Computed values

Crystal; Space group; Theory; Mean distance from Se to its 6 nearest neighbours [Å]; Mean distance from S to its 6 nearest neighbours [Å]
La6S2Sb3Se; C2/m, monoclinic; DFT-r2SCAN; 3.191; 3.127